Calculated properties

| crystal | method | remark | result |
|---|---|---|---|
| R-3m SrCN2(11-20) on F-43m GaSb(110) | r²SCAN+rVV10 | - | work of interfacial separation 0.643 J/m2; shortest nearest-neighbour distance across the interface 2.04 Å; interface dipole Δ -2.33 eV |
| WO₃ (001)/CaZnF₄ (001) interface | r²SCAN+rVV10 | - | work of interfacial separation 0.455 J/m2; shortest nearest-neighbour distance across the interface 2.45 Å; interface dipole Δ -0.668 eV |
| P4/nmm PrOCl(001) on Fd-3m Ge(100), fit 2 | r²SCAN+rVV10 | - | work of interfacial separation 0.383 J/m2; shortest nearest-neighbour distance across the interface 2.68 Å; interface dipole Δ -0.0615 eV |
| I4/mmm TaNi2(001) on P63/mmc Co(0001) | r²SCAN+rVV10 | - | work of interfacial separation 4.17 J/m2; shortest nearest-neighbour distance across the interface 2.30 Å; ΔΦ (TaNi₂ relative to Co) 0.122 eV |
| Au₂O₃ (010)/CuGaS₂ (110) interface | r²SCAN+rVV10 | - | work of interfacial separation 2.38 J/m2; shortest nearest-neighbour distance across the interface 1.89 Å; interface dipole Δ 0.494 eV |
| CuTe (001)/Te₂O₅ (100) interface | r²SCAN+rVV10 | this method failed a lab check: work of separation | work of interfacial separation 0.453 J/m2 |
| P63/mmc Co(0001) on Pm-3m LaZn(110) | r²SCAN+rVV10 | - | work of interfacial separation 2.99 J/m2; shortest nearest-neighbour distance across the interface 2.45 Å; ΔΦ (Co relative to LaZn) 1.87 eV |
| tetragonal MoO₂ (100)/NbGa₃ (112) interface | r²SCAN+rVV10 | - | work of interfacial separation 1.37 J/m2; shortest nearest-neighbour distance across the interface 1.97 Å; ΔΦ (MoO₂ relative to NbGa₃) 1.98 eV |
| LaMg₃ (111)/AlF₃ (0001) interface | r²SCAN+rVV10 | this method failed a lab check: work of separation | work of interfacial separation 1.48 J/m2 |
| Xe (110)/BeO₂H₂ (001) interface, coincidence cell 2 | r²SCAN+rVV10 | - | work of interfacial separation 0.126 J/m2; shortest nearest-neighbour distance across the interface 3.23 Å; interface dipole Δ -0.150 eV |
| SmSI (0001)/InGaAs₂ (100) [zincblende (110)] interface, coincidence cell 2 | r²SCAN+rVV10 | - | work of interfacial separation 0.213 J/m2; shortest nearest-neighbour distance across the interface 3.65 Å; interface dipole Δ -0.318 eV |
| Cu₆Sn₅ (110)/Zr₃Te (100) interface | r²SCAN+rVV10 | - | work of interfacial separation 2.36 J/m2; shortest nearest-neighbour distance across the interface 2.61 Å; ΔΦ (Cu₆Sn₅ relative to Zr₃Te) 1.19 eV |
| P63/mmc Ta3AlC2(0001) on I4/mmm Rb2HgO2(001) | r²SCAN+rVV10 | this method failed a lab check: work of separation | work of interfacial separation 0.338 J/m2 |
| LaTe (100)/NbIr (101) interface | r²SCAN+rVV10 | - | work of interfacial separation 2.47 J/m2; shortest nearest-neighbour distance across the interface 2.80 Å; ΔΦ (LaTe relative to NbIr) -1.62 eV |
| F-43m AlAs(110) on Fm-3m MgO(100), fit 2 | r²SCAN+rVV10 | - | work of interfacial separation 0.436 J/m2; shortest nearest-neighbour distance across the interface 1.87 Å; interface dipole Δ 1.39 eV |
| Sn (100)/Sb (0001) interface | r²SCAN+rVV10 | - | work of interfacial separation 0.511 J/m2; shortest nearest-neighbour distance across the interface 3.10 Å; ΔΦ (Sn relative to Sb) -0.0284 eV |